D022 Al3Hf(112) under a thin melt-quenched TiN layer, layer of 45 atoms per nm², mean of 2 samples, 116 Å² surface cell; r2SCAN (remark: a learned potential made the layer); d_Al-N (mean, added atom–substrate bonds) 1.98 Å; d_Al-Ti (mean, added atom–substrate bonds) 2.89 Å; d_Hf-N (mean, added atom–substrate bonds) 2.21 Å; d_Hf-Ti (mean, added atom–substrate bonds) 3.15 Å
Al-terminated CsCl-type NiAl(100) under a thin melt-quenched Si3N4 layer, layer coverage 48 nm⁻², mean over 2 configurations, surface supercell area 131 Å²; r2SCAN (remark: a learned potential made the layer); d_Al-N (mean, added atom–substrate bonds) 1.95 Å; d_Al-Si (mean, added atom–substrate bonds) 2.63 Å; d_Ni-N (mean, added atom–substrate bonds) 2.07 Å
P-3m1 Pt2Al3(01-12) under a thin melt-quenched TiN layer, layer of 44 atoms per nm², mean of 2 samples, 151 Å² surface cell; r2SCAN (remark: a learned potential made the layer); d_Al-N (mean, added atom–substrate bonds) 2.00 Å; d_Al-Ti (mean, added atom–substrate bonds) 2.99 Å; d_Pt-Ti (mean, added atom–substrate bonds) 2.92 Å
D513 Cu2Al3(11-20) under a thin melt-quenched TiN layer, layer of 44 atoms per nm², mean of 2 samples, 142 Å² surface cell; r2SCAN (remark: a learned potential made the layer); d_Al-N (mean, added atom–substrate bonds) 1.98 Å; d_Al-Ti (mean, added atom–substrate bonds) 2.96 Å; d_Cu-Ti (mean, added atom–substrate bonds) 2.96 Å